First-principles data

| formula | method | remark | log10 of the rate constant of the forward reaction in s⁻¹ at 200 °C | log10 of the rate constant of the forward reaction in s⁻¹ at 300 °C | log10 of the rate constant of the forward reaction in s⁻¹ at 400 °C | log10 of the reverse rate constant in s⁻¹ at 300 °C, per site at unit coverages |
|---|---|---|---|---|---|---|
| the reaction MoO(Cp)* → MoO* + (Cp)* on Mo(111) | harmonic transition-state theory on rev-vdW-DF2 | this method missed its lab check on barriers | 7.1 | 8.2 | 8.9 | 8.5 |
| BNB(a) → BN(a) + B(a) on the Ru(10-15) facet | harmonic transition-state theory on rev-vdW-DF2 | this method missed its lab check on barriers | 0.6 | 2.8 | 4.3 | 0.7 |